1. monoclinic zirconium dioxide, gallium at the zirconium position neighboring fluorine at the oxygen position, charge -1, spin 1/2, on the O site with 3 Zr at a mean 2.09 Å, about C1 symmetry, nucleus: Zr with 7 O at 2.03 to 2.30 Å, 3.44 Å from the atom with the most spin: DD-PBE0 on HSE06 geometries (remark: this charge is never the stable one; the isotropic part is numerically unsure by about 3 MHz; the isotropic part lacks core polarization) isotropic ⁹¹Zr HFCC 5.16 MHz